Simulation summary

The reaction O-Ti(OtBu)3* + H2O → O-Ti(OH)(OtBu)2* + tBuOH (co-reactant's ligand exchange; following O-H* + Ti(OtBu)4 → O-Ti(OtBu)3* + tBuOH; the grafted Ti is bonded to one O of the surface) on SiO2(101) (α-cristobalite, 4.9 single silanols/nm²) (simulation cell of area 1.63 nm²) was studied in rev-vdW-DF2//r2SCAN+rVV10 (remark: not checked against measurements), where its energy of adsorption of the unreacted species (exothermic taken as negative) equals -0.71 eV, its overall reaction energy ΔE (isolated reactants → isolated products) equals 0.26 eV, its ΔE from infinitely separated reactants to infinitely separated products for the best of the sites tested equals 0.21 eV, its energy change on going from infinitely separated reactants to surface-bound products, before any desorb equals -0.29 eV and its ΔE_des (gaseous product) equals 0.55 eV.

Within r2SCAN+rVV10, the etch step Cl2(g) → Cl (on a further Ge) + Cl (on a further Ge), with the surface's Ge-Ge and Ge-Ge parted, and Ge-H formed (the first reaction of Cl2 near the Ge-Ge back bond of (*Ge)GeCl3; once the site has reacted with 2 HCl) on hydrogen-terminated germanium (111) with one Ge-H bond per top-layer atom (in-plane cell area of 1.25 nm²) (remark: not checked against measurements) is found to have an adsorption energy of the pre-reaction complex (negative if exothermic) of -0.31 eV and a ΔE (separated reactants → product) of -0.81 eV.